reaction of the NH2O⁻ anion with GeH3–SiH3 (model compound for SiGe) that cleaves the Ge–Si linkage in water, 3 further explicit waters, etchant at 1 mol/L, direct path with no adduct by DLPNO-CCSD(T)/CBS//B3LYP-D4 plus ωB97M-V/SMD solvation (remark: this method missed its lab check) → free energy of the pre-reaction complex with respect to the isolated reactants at 25 °C 30.9 kJ mol⁻¹, Gibbs free energy of the intermediate (bond cleaved, new group on the central atom) relative to the separated reactants at 25 °C 104.9 kJ mol⁻¹, ΔG of TS2 vs. separated reactants (H transfer, 25 °C) 130.5 kJ mol⁻¹, ΔG of the product complex vs. separated reactants (25 °C) 32.2 kJ mol⁻¹